1. Cs6 Ga1 Sb4 Tl1(10-1) slab [Cm]: r2SCAN surface energy per unit area 0.1 J/m²
2. BeGeP2 [I-42d], (211) surface: r2SCAN surface energy per unit area 1.2 J/m²
3. Ga11O15N [P1], (01-1) surface: r2SCAN surface energy per unit area 1.1 J/m²
4. Na2 S3 Sn2(312) slab [I213]: r2SCAN+rVV10 surface energy per unit area 0.5 J/m²
5. NiSO4 [Cmcm], (221) surface: r2SCAN surface energy per unit area 0.8 J/m²
6. Co3 Fe1 Lu2(110) slab [P4332]: r2SCAN surface energy per unit area 1.9 J/m²
7. Nb2O3F3 [R-3m], (01-15) surface: r2SCAN surface energy per unit area 0.8 J/m²
8. Ir2 Mg1 Sb2 Sc2(100) slab [P-4m2]: r2SCAN surface energy per unit area 1.0 J/m²
9. Cs1 Hg1 Sb1(011) slab [Pbca]: r2SCAN surface energy per unit area 0.2 J/m²
10. Se4 Ti3(21-31) slab [P63/m]: PBEsol surface energy per unit area 0.8 J/m²
11. Cs1 Cu3 O2(0001) slab [P-3m1]: r2SCAN+U surface energy per unit area 0.3 J/m²
12. O14 Sc1 Si4 Y3(31-1) slab [P2]: r2SCAN surface energy per unit area 1.3 J/m²
13. B2 C1 N1(010) slab [Pmma]: r2SCAN surface energy per unit area 2.4 J/m²
14. Li2CN2 [R-3], (10-11) surface: r2SCAN surface energy per unit area 0.5 J/m²
15. O9 Ti3 Y2(110) slab [Pnma]: r2SCAN surface energy per unit area 1.3 J/m²
16. YTiWO5N [Pna21], (010) surface: r2SCAN surface energy per unit area 1.1 J/m²
17. Cr1 Cs2 Te2(010) slab [Ibam]: r2SCAN surface energy per unit area 0.1 J/m²
18. Ba4 Hf7 O24 Pt1 Ra4(100) slab [P-43m]: r2SCAN+rVV10 (remark: may be polar) surface energy per unit area 1.5 J/m²
19. As2 Cu1 Ga1 Ge1 P2 Si1(201) slab [P1]: r2SCAN surface energy per unit area 0.9 J/m²
20. HfTaZnGa4Si [Pmm2], (011) surface: r2SCAN surface energy per unit area 1.6 J/m²
21. Pd7Au2O10 [I41], (121) surface: r2SCAN surface energy per unit area 1.2 J/m²
22. La2 O4 Zn1(210) slab [Pnma]: r2SCAN surface energy per unit area 0.7 J/m²
23. Ag2 Mg1 S4 Si1(110) slab [I-4]: r2SCAN+rVV10 surface energy per unit area 0.8 J/m²
24. Bi2 I6 Sb1 Te2 Tl1(100) slab [C2]: r2SCAN+rVV10 surface energy per unit area 0.2 J/m²
25. Al9 Co2 Yb1(10-10) slab [P6/mmm], no spin: r2SCAN surface energy per unit area 1.4 J/m²
26. ScAsS [P4/nmm], (001) surface: r2SCAN surface energy per unit area 0.6 J/m²
27. Li2W4O8I3Br7 [P-1], (100) surface: r2SCAN surface energy per unit area 0.0 J/m²
28. V2Mo3 [R-3m], (01-15) surface: r2SCAN surface energy per unit area 3.0 J/m²
29. Cd1 Ge1 Se4 Zn1(100) slab [I-4]: r2SCAN surface energy per unit area 0.3 J/m²
30. Er1 Ga1 O3(10-10) slab [P63cm]: r2SCAN surface energy per unit area 1.2 J/m²
31. Ge1 Pt1 Se1(201) slab [P213]: r2SCAN+rVV10 surface energy per unit area 1.5 J/m²
32. Bi6UO12 [R-3], (10-10) surface: r2SCAN surface energy per unit area 0.3 J/m²